Computed values

crystal & space group & system & functional & remark & result & measured \\
\hline
Ge6 Ta1 W2 & C222, #21 & - & PET-OMat-S (machine-learned potential) & - & K$_{0}$ 159 GPa & - \\
O8 Si2 Ti1 Zr1 & Immm, #71 & - & DFT (PBEsol) & - & min. optical phonon freq. at Γ (imag. as negative) 35.89 1/cm; isotropic average of the lattice thermal conductivity tensor at 300 K 7.928 W/m-K; direction-averaged lattice contribution to the thermal conductivity at 300 K with every element isotopically pure 7.975 W/m-K & - \\
Al4 Au1 Rh1 Y2 & Amm2, #38 & - & DFT (PBEsol) & - & electron-phonon resistivity at 300 K 32 μΩ-cm & - \\
Ta2O5 & Cmmm & - & r²SCAN+D3(BJ)-ATM & - & mean electronic dielectric constant ε$_{∞}$ 4.905; n$_{∞}$ (orientational average) 2.215 & Ta2O5 (phase not stated): electronic permittivity 4.84 (refractive index squared), refractive index 2.28 (at 400 nm) \\
Mg7S3Te4 & Imm2 & - & DFT (PBEsol) & - & Θ$_{D}$ (elastic) 226.1 K; reciprocal of the direction-averaged inverse hole effective mass 0.461 m_0 & - \\
Co3 Cu8 Ni1 & P-3m1, #164 & - & EAM (force field) & - & volume per atom 12 Å³ per atom & - \\
Pb4 S3 Se2 Zn1 & R3m, #160 & - & HSE03+SOC & - & calculated minimum vertical band gap 1.063 eV & - \\
Al3AsSb2 & I-4m2 & +3% uniaxial strain along [001], other dimensions held & HSE06 hybrid DFT & - & calculated minimum vertical band gap 1.516 eV & - \\
Ag2 Sc1 Y3 & P4/mmm, #123 & in the LaY$_{3}$Ag$_{2}$ lattice & rev-vdW-DF2 & - & average DOS within approximately ±0.2 eV of the Fermi level 1.296 states/eV per atom & - \\
Pt1 Ti4 Zn1 & Cmmm, #65 & - & r2SCAN meta-GGA & - & average DOS within approximately ±0.4 eV of the Fermi level 0.772 states/eV per atom; maximum zone-centre phonon frequency ω$_{max}$ of the modelled cell 316.8 1/cm; Ti$_{2}$Pt–Ti$_{2}$Zn mixing energy (I4/mmm endmembers as reference) 3.226 meV/atom & - \\
Ba1 Cd2 Sb4 Sr3 & Cm, #8 & - & SevenNet-0 (machine-learned potential) & doubtful: it relaxed to a cell whose proportions differ from the given one's by over 8% & enthalpy of formation -0.9 eV per atom & - \\
silver(I,III) oxide (AgO) & P4$_{2}$/mmc, #131 & - & BEEF-vdW & - & basal-plane ρλ 23.09 10⁻¹⁶ Ω m²; ρ$_{0λ}$ along c 13.39 10⁻¹⁶ Ω m² & - \\
C1 N1 Ru2 Ta2 & Pm, #6 & - & r2SCAN meta-GGA & - & volume per atom 13 Å³ per atom & - \\
Ba2 Fe1 La1 O6 & Fm-3m, #225 & - & AM05 & not the ground state & net spin moment 0.3 Bohr magnetons per atom & - \\
Ba1 F1 Te2 Y1 & P4/mmm, #123 & - & PET-MAD-S 1.6+D3(BJ) (machine-learned potential) & - & Hill shear modulus 30.09 GPa; VRH Young's modulus 75.49 GPa; single-crystal elastic constant C11 112.8 GPa; single-crystal elastic constant C12 25.32 GPa; single-crystal elastic constant C13 9.72 GPa; single-crystal elastic constant C33 147.3 GPa & - \\
Se4 Sn1 Zr1 & C2/m, #12 & in the ZrTiSe$_{4}$ lattice & r²SCAN+rVV10 & without LO-TO splitting & highest-frequency Γ mode without LO–TO splitting 270 1/cm & - \\